{"compound": "rearranged configuration of F- and NH-bearing amorphous Si3N4", "system": "recoil ejection of N from the surface, 1.16 nm² slab at 0 K, N launched along the outward normal from 1.35 Å below the top atom, 3 bonds to substrate Si", "method": "DFT-r2SCAN", "remark": "a learned potential made the glass", "mean length of its N-Si bonds to the surface (before the kick) [Å]": 1.73, "Bader charge of the kicked N (before the kick) [e]": -2.30, "mean Bader charge of the Si bonded to it (before the kick) [e]": 3.07}